DFT (PBEsol) run on Σ9 (221) symmetric tilt grain boundary about the [1-10] axis in CsCl-type NiAl with Si in place of Ni, boundary loaded with 1.35 solute atoms per nm² (remark: not checked against measurements; a lower structure may exist) finished: minimum E_seg with respect to an equivalent bulk NiAl site (negative if bound) = -1.64 eV